compound	space group	system	method	remark	ω_max(Γ) [cm-1]
Al4AsSb3	I-42m	-2.4% biaxial strain in the (001) plane	PBEsol	without LO-TO splitting	360
RuSi2	Fm-3m	on the lattice of CoSi2	PET-MAD-S 1.6 (machine-learned potential)	without LO-TO splitting	402